First-principles data

r²SCAN on PBEsol geometries predicts that C atoms dispersed at random in the lattice interstices of titanium monoaluminide in #123 (N_defects/N_sites = 5.9/100) has an electronic density of states at the Fermi energy, N(EF) of 0.71 states/(eV atom).

PBEsol + non-self-consistent spin-orbit coupling on rescaled r²SCAN geometries predicts that a free-standing 0.44 nm thick (10-10) film of Pd2Al3 in P-3m1 (4 atomic layers, both faces Al-terminated) has an electronic density of states at the Fermi energy, N(EF) of 0.414 states/(eV atom).

r²SCAN on PBEsol geometries gives Mo36Si54N10 in amorphous form (formed by rapid cooling of the melt) (remark: a learned potential made the glass) a Fermi-level density of states of 0.38 states/(eV atom).

r²SCAN on PBEsol geometries gives niobium atoms randomly occupying tantalum lattice sites in elemental tantalum in #229 (N_defects/N_sites = 6.0/100) an electronic density of states at the Fermi energy, N(EF) of 1.2 states/(eV atom).

RPBE on rescaled r²SCAN geometries gives a freestanding 1.84 nm thick membrane with (10-10) surface orientation, made of Al3Cu2 in #164 (16 atomic planes, top and bottom surfaces terminated by aluminum) an electronic density of states at the Fermi energy, N(EF) of 0.374 states/(eV atom).

PBEsol + non-self-consistent spin-orbit coupling on rescaled r²SCAN geometries predicts that a free-standing 1.17 nm thick (10-10) film of Pt2Al3 in P-3m1 (10 atomic layers, both faces Al-terminated) has an electronic density of states at the Fermi energy, N(EF) of 0.156 states/(eV atom).

DFT-r2SCAN predicts that a freestanding 1.96 nm thick membrane with (0001) surface orientation, made of tantalum heminitride in #164 (12 atomic layers thick, Ta surface and N subsurface layers on each side, 1.26 Å apart before relaxation) has an electronic density of states at the Fermi energy, N(EF) of 0.404 states/(eV atom).

r²SCAN on PBEsol geometries gives germanium atoms randomly occupying copper lattice sites in copper in #225 (N_defects/N_sites = 12.0/100) an electronic density of states at the Fermi energy, N(EF) of 0.28 states/(eV atom).